Simulation summary

gaseous NbCl4(NHMe), name: tetrachloro(methylamido)niobium by B2GP-PLYP-D3(BJ)//ωB97X-D3(BJ) (remark: not checked against measurements; the ion is at best metastable) => adiabatic ionisation energy 8.79 eV
polar orthorhombic ZrO2 (space group Pca2₁), (001) film at -3% biaxial strain, lowest unconstrained path found for polarization reversal in 32 formula units by HSE06 on r²SCAN+rVV10 geometries => calculated band gap (at the transition state) 5.37 eV
interstitial Cu atom in hydrogenated amorphous silicon containing 10 at.% hydrogen, charge 0, mean over cells' lowest sites by r²SCAN+rVV10 on r²SCAN geometries (remark: not checked against measurements; a learned potential made the glass; charge or spin leaves the guest in some cells; the glass settled further in some cells) => solution energy relative to bulk Cu 0.13 eV, solution energy referenced to the isolated Cu atom -4.00 eV
clean TiN(100) surface, bis(cyclopentadienyl)dihydridomolybdenum adsorbed, 1.16 nm² cell, gas at 10 Pa by transition-state theory on rev-vdW-DF2//r²SCAN+rVV10 (remark: not checked against measurements; crowded by its periodic images; the adsorbed molecule has a nearly broken bond) => log10 θ_mol,eq (fractional, non-reactive) at 250 °C 0.0